Within r2SCAN+rVV10, AsH₃ adsorbed on Ge(100)-(2×1) with one OH and one H per dimer, all OH on the same side of the row (non-dissociative adsorption, θ = 0.78 nm⁻²) is found to have a shortest nonbonded distance from adsorbate As to surface H of 2.57 Å and a largest change in As-H bond length on adsorption of -0.008 Å.